First-principles data

wurtzite AlN [P63mc], Si on N's site, charge +1, 2 unpaired electrons, no free-carrier scattering, 1e20 defects/cm³; PBEsol (partly with r2SCAN force constants) + T-matrix and Boltzmann transport (remark: the same calculation in r2SCAN missed its lab check on dopants that give free carriers; the defect's scattering is probably a little low; leaves out scattering by the defect's spin or reorientation; from a small supercell, whose images affect the defect strongly; sensitive to a small gap between the defect's levels); avg. phonon-defect relaxation rate 1/τ_def (f = 2 THz): 80 ns⁻¹; avg. phonon-defect relaxation rate 1/τ_def (f = 3 THz): 300 ns⁻¹; avg. phonon-defect relaxation rate 1/τ_def (f = 4 THz): 360 ns⁻¹; avg. phonon-defect relaxation rate 1/τ_def (f = 6 THz): 180 ns⁻¹; avg. phonon-defect relaxation rate 1/τ_def (f = 8 THz): 190 ns⁻¹; avg. phonon-defect relaxation rate 1/τ_def (f = 12 THz): 170 ns⁻¹
gallium antimonide (GaSb), Cl_Sb defect, 1×10²⁰ cm⁻³ of defects in the +2 charge state, neglecting phonon-carrier scattering; r2SCAN + T-matrix and Boltzmann transport (remark: this method missed its lab check on dopants that give free carriers; the defect's scattering is probably a little low; rough, as an atom is too loosely held to be harmonic); avg. phonon-defect relaxation rate 1/τ_def (f = 0.5 THz): 2.3 ns⁻¹; avg. phonon-defect relaxation rate 1/τ_def (f = 1 THz): 140 ns⁻¹; avg. phonon-defect relaxation rate 1/τ_def (f = 1.5 THz): 60 ns⁻¹; avg. phonon-defect relaxation rate 1/τ_def (f = 2 THz): 81 ns⁻¹; avg. phonon-defect relaxation rate 1/τ_def (f = 3 THz): 97 ns⁻¹
zinc oxide (ZnO), Fe_i defect, defect charge +2, spin moment 4 μ_B, concentration 1·10²⁰ cm⁻³, neglecting scattering by free electrons and holes; HSE06 (partly with r2SCAN force constants) + T-matrix and Boltzmann transport (remark: the same calculation in r2SCAN missed its lab check on dopants that give free carriers; the defect's scattering is probably a little low; leaves out scattering by the defect's spin or reorientation); avg. phonon-defect relaxation rate 1/τ_def (f = 1.5 THz): 47 ns⁻¹; avg. phonon-defect relaxation rate 1/τ_def (f = 2 THz): 46 ns⁻¹; avg. phonon-defect relaxation rate 1/τ_def (f = 3 THz): 100 ns⁻¹; avg. phonon-defect relaxation rate 1/τ_def (f = 4 THz): 110 ns⁻¹
4H-silicon carbide, Rh_C defect, 4H polytype, C k site, charge state -1, Rh relaxed off-site, free-carrier scattering neglected, defect concentration 1×10²⁰ cm⁻³; PBEsol (partly with r2SCAN force constants) + T-matrix and Boltzmann transport (remark: the same calculation in r2SCAN missed its lab check on dopants that give free carriers; the defect's scattering is probably a little low; from a small supercell, whose images affect the defect strongly); avg. phonon-defect relaxation rate 1/τ_def (f = 2 THz): 1.7 ns⁻¹; avg. phonon-defect relaxation rate 1/τ_def (f = 3 THz): 21 ns⁻¹; avg. phonon-defect relaxation rate 1/τ_def (f = 4 THz): 420 ns⁻¹; avg. phonon-defect relaxation rate 1/τ_def (f = 6 THz): 120 ns⁻¹; avg. phonon-defect relaxation rate 1/τ_def (f = 8 THz): 120 ns⁻¹; avg. phonon-defect relaxation rate 1/τ_def (f = 12 THz): 140 ns⁻¹
rutile tin dioxide [P42/mnm], Ga_Sn defect, 1×10²⁰ cm⁻³ of defects in the +1 charge state, neglecting phonon-carrier scattering; HSE06 (partly with r2SCAN force constants) + T-matrix and Boltzmann transport (remark: the same calculation in r2SCAN missed its lab check on dopants that give free carriers; the defect's scattering is probably a little low); avg. phonon-defect relaxation rate 1/τ_def (f = 1.5 THz): 2.3 ns⁻¹; avg. phonon-defect relaxation rate 1/τ_def (f = 2 THz): 8.7 ns⁻¹; avg. phonon-defect relaxation rate 1/τ_def (f = 3 THz): 62 ns⁻¹; avg. phonon-defect relaxation rate 1/τ_def (f = 4 THz): 70 ns⁻¹; avg. phonon-defect relaxation rate 1/τ_def (f = 6 THz): 110 ns⁻¹; avg. phonon-defect relaxation rate 1/τ_def (f = 8 THz): 100 ns⁻¹
ZnInGaO4 [R3m], Sn on Ga's site, ordered model, charge +1, no free-carrier scattering, 1e20 defects/cm³; HSE06 (partly with r2SCAN force constants) + T-matrix and Boltzmann transport (remark: the same calculation in r2SCAN missed its lab check on dopants that give free carriers; the defect's scattering is probably a little low; the real, disordered material conducts heat much less well); avg. phonon-defect relaxation rate 1/τ_def (f = 1 THz): 0.098 ns⁻¹; avg. phonon-defect relaxation rate 1/τ_def (f = 1.5 THz): 0.63 ns⁻¹
gallium arsenide (GaAs), P_i defect, 1×10²⁰ cm⁻³ of defects in the -1 charge state, neglecting phonon-carrier scattering; PBEsol (partly with r2SCAN force constants) + T-matrix and Boltzmann transport (remark: the same calculation in r2SCAN missed its lab check on dopants that give free carriers; the defect's scattering is probably a little low; from a small supercell, whose images affect the defect strongly); avg. phonon-defect relaxation rate 1/τ_def (f = 0.5 THz): 0.24 ns⁻¹; avg. phonon-defect relaxation rate 1/τ_def (f = 1 THz): 8.4 ns⁻¹; avg. phonon-defect relaxation rate 1/τ_def (f = 1.5 THz): 97 ns⁻¹; avg. phonon-defect relaxation rate 1/τ_def (f = 2 THz): 86 ns⁻¹; avg. phonon-defect relaxation rate 1/τ_def (f = 3 THz): 66 ns⁻¹; avg. phonon-defect relaxation rate 1/τ_def (f = 4 THz): 59 ns⁻¹
zinc telluride (ZnTe), As_Zn defect, 1×10²⁰ cm⁻³ of defects in the +1 charge state, neglecting phonon-carrier scattering; HSE06 (partly with r2SCAN force constants) + T-matrix and Boltzmann transport (remark: the same calculation in r2SCAN missed its lab check on dopants that give free carriers; the defect's scattering is probably a little low; from a small supercell, whose images affect the defect strongly); avg. phonon-defect relaxation rate 1/τ_def (f = 0.5 THz): 0.91 ns⁻¹; avg. phonon-defect relaxation rate 1/τ_def (f = 1 THz): 52 ns⁻¹; avg. phonon-defect relaxation rate 1/τ_def (f = 1.5 THz): 64 ns⁻¹; avg. phonon-defect relaxation rate 1/τ_def (f = 2 THz): 34 ns⁻¹
monoclinic ZrO2 [P21/c], vacancy on O's site, threefold O site, neutral, 1e20 defects/cm³; r2SCAN + T-matrix and Boltzmann transport (remark: this method missed its lab check; the change in the bonds probably reaches beyond the atoms calculated; the host's anharmonic force constants fit less well than usual; a lower structure may have been missed; this charge state may not be the stable one); avg. phonon-defect relaxation rate 1/τ_def (f = 1.5 THz): 1.4 ns⁻¹; avg. phonon-defect relaxation rate 1/τ_def (f = 2 THz): 4.9 ns⁻¹; avg. phonon-defect relaxation rate 1/τ_def (f = 3 THz): 57 ns⁻¹; avg. phonon-defect relaxation rate 1/τ_def (f = 4 THz): 58 ns⁻¹; avg. phonon-defect relaxation rate 1/τ_def (f = 6 THz): 62 ns⁻¹; avg. phonon-defect relaxation rate 1/τ_def (f = 8 THz): 73 ns⁻¹